Computed values

With PBEsol+DMFT, we obtain for GaRh2Mn [Fm-3m, cubic] a largest long-lived d-shell local moment in the paramagnetic state of 3.891 Bohr magnetons and a maximum short-time (τ = 0) d-shell moment of 4.010 Bohr magnetons.
With PBEsol+DMFT, we obtain for F_O (next to 1 Nb) in MoNbO5 [P4/nmm, tetragonal] (1 out of 20) a largest long-lived d-shell local moment in the paramagnetic state of 0.515 Bohr magnetons and a maximum short-time (τ = 0) d-shell moment of 1.617 Bohr magnetons.
With PBEsol+DMFT, we obtain for an Al5Fe2Ti(100) slab [I4/mmm, tetragonal] (slab thickness = 3.9 Å) a largest long-lived d-shell local moment in the paramagnetic state of 2.040 Bohr magnetons and a maximum short-time (τ = 0) d-shell moment of 2.416 Bohr magnetons.
With PBEsol+DMFT, we obtain for Vac_O⁰ (site 2 of 2) in MoRh2O6 [P4_2/mnm, tetragonal] (calculated in a cell of 36 atoms) a largest long-lived d-shell local moment in the paramagnetic state of 0.081 Bohr magnetons and a maximum short-time (τ = 0) d-shell moment of 1.560 Bohr magnetons.
Calculations on an Al4V2Y(101) slab [I4/mmm, tetragonal] (slab thickness = 8.2 Å) with PBEsol+DMFT yield a largest long-lived d-shell local moment in the paramagnetic state of 0.953 Bohr magnetons, a maximum short-time (τ = 0) d-shell moment of 2.166 Bohr magnetons and a mass enhancement m*/m of 1.527.
With PBEsol+DMFT, we obtain for In substituting for Pd in PtPdNi6 [P4/mmm] (1 in 4) a largest long-lived d-shell local moment in the paramagnetic state of 0.392 Bohr magnetons and a maximum short-time (τ = 0) d-shell moment of 1.053 Bohr magnetons.
Calculations on Ni_Si⁰ in Ga3NiSc3Si2 [P31m, trigonal] (calculated in a cell of 27 atoms) with PBEsol+DMFT yield a largest long-lived d-shell local moment in the paramagnetic state of 0.044 Bohr magnetons and a maximum short-time (τ = 0) d-shell moment of 1.011 Bohr magnetons.
Calculations on titanium disilicide (TiSi2) [P2_1/m, monoclinic] with PBEsol+DMFT yield a largest long-lived d-shell local moment in the paramagnetic state of 0.065 Bohr magnetons, a maximum short-time (τ = 0) d-shell moment of 1.633 Bohr magnetons and a mass enhancement m*/m of 1.099.
With PBEsol+DMFT, we obtain for Ru2SrGe2 [I4/mmm, tetragonal] a largest long-lived d-shell local moment in the paramagnetic state of 0.083 Bohr magnetons, a maximum short-time (τ = 0) d-shell moment of 1.438 Bohr magnetons and a mass enhancement m*/m of 1.119.
Calculations on Ni_Pd (12-fold site) in HgPd5As [P4/mmm, tetragonal] (1 out of 20) with PBEsol+DMFT yield a largest long-lived d-shell local moment in the paramagnetic state of 0.838 Bohr magnetons and a maximum short-time (τ = 0) d-shell moment of 1.027 Bohr magnetons.
With PBEsol+DMFT, we obtain for a RuMnCaSi2(100) slab [I-4m2, tetragonal] (slab thickness = 4.0 Å) a largest long-lived d-shell local moment in the paramagnetic state of 3.667 Bohr magnetons and a maximum short-time (τ = 0) d-shell moment of 3.779 Bohr magnetons.
With PBEsol+DMFT, we obtain for vanadium on a lattice site in face-centered cubic gold (1 out of 27) a largest long-lived d-shell local moment in the paramagnetic state of 3.231 Bohr magnetons and a maximum short-time (τ = 0) d-shell moment of 3.412 Bohr magnetons.
Calculations on the (001) surface of NaCrF6 [Fm-3m] (4.1 Å film) with PBEsol+DMFT yield a largest long-lived d-shell local moment in the paramagnetic state of 1.089 Bohr magnetons and a maximum short-time (τ = 0) d-shell moment of 1.722 Bohr magnetons.
Calculations on a Fe4Mn(001) slab [I4/mmm, tetragonal] (slab thickness = 7.0 Å) with PBEsol+DMFT yield a largest long-lived d-shell local moment in the paramagnetic state of 2.605 Bohr magnetons and a maximum short-time (τ = 0) d-shell moment of 2.807 Bohr magnetons.
With PBEsol+DMFT, we obtain for Mn3Hf2Ge [P6_3/mmc, hexagonal] a largest long-lived d-shell local moment in the paramagnetic state of 0.798 Bohr magnetons, a maximum short-time (τ = 0) d-shell moment of 2.137 Bohr magnetons and a mass enhancement m*/m of 1.878.
Calculations on Sn substituting for Ge in MnCo2Ge [Fm-3m] (1 in 8) with PBEsol+DMFT yield a largest long-lived d-shell local moment in the paramagnetic state of 3.438 Bohr magnetons and a maximum short-time (τ = 0) d-shell moment of 3.611 Bohr magnetons.